formula, space group, case, method, remark, result
gas-phase reaction Sn(iPr)(NMe2)3 + NH3 → Sn(iPr)(NH2)(NMe2)2 + HNMe2, -, -, CCSD(T)//PBE0-D3(BJ), not checked against measurements, "heat of reaction at 298 K (ΔH, negative if exothermic) 4.4 kJ mol⁻¹"
7 at.% F-doped silica glass (SiOF) modeled as Si36F8O68, -, one HF molecule, transition-state theory on r2SCAN+rVV10, not checked against measurements; the glass is a bond-switching model; may hold only below about 10^4 Pa; uncertain by an order of magnitude or more; a real film may be far more permeable; in some cells the gas only turns or shifts at the saddle, "median log10 gas permeability over 5 cells (mol·m⁻¹·s⁻¹·Pa⁻¹, dilute limit, 25 °C) -13.5"
gas-phase dissociation ZrCp(NMe2)3⁻ → ZrCp(NMe2)2 + NMe2⁻, -, -, ωB97M-V//ωB97X-D3(BJ), not checked against measurements; the ion is at best metastable, fragmentation energy at 0 K 2.89 eV
gas-phase reaction ZrI4 → ZrI3 + I, -, -, a collision-limit estimate on r2SCAN-D4//PBE0-D3(BJ) with Lindemann falloff, not checked against measurements, "upper bound on the rate constant as log10(k/s⁻¹), 300 °C, 100 Pa N2 -13.5"
α-Al2O3, R-3c, "Sb on Al's site, charge +1, spin 1/2, about C3 symmetry, nucleus: Sb with 6 O at 2.03 to 2.11 Å, part of the defect and with the most spin", HSE06, this charge is never the stable one, f-orbital spin population in the atom's PAW sphere 0.010 electrons
Ta-segregated Cu(111)/Ru(0001) coincidence interface, -, "occupying the Cu lattice site 3.2 Å from the boundary plane, 0.72 nm² of interface per impurity atom, 13:12 surface cell coincidence, in-plane misorientation 16.1°, Ru slab strained by -2.7% and -2.7%", r2SCAN, "not checked against measurements; an idealized interface, with no sites tried inside the Ru", segregation energy from substitutional solution in bulk copper (negative when the solute is bound) -0.31 eV
amorphous HfO2 on an amorphous In3GaZn2O8 substrate, -, mean line of the regular In atoms inside the amorphous In3GaZn2O8 in a stack, HSE06 ΔSCF, one small model of the interface, "solid-minus-gas difference in indium 3d binding energy, taken from the top of the valence band of amorphous In3GaZn2O8 for the solid and from the vacuum level for InCl3 gas -11.03 eV"
gaseous PMe2(NEt2), -, name: (diethylamino)dimethylphosphine, binary-encounter-Bethe (BEB) theory on Hartree-Fock orbitals with an ωB97M-V threshold, not checked against measurements, total electron ionization cross section at 50 eV 21.1 Å²; total electron ionization cross section at 70 eV 22.3 Å²; total electron ionization cross section at 100 eV 21.6 Å²; total electron ionization cross section at 200 eV 16.9 Å²; total electron ionization cross section at 500 eV 9.84 Å²; total electron ionization cross section at 1000 eV 5.94 Å²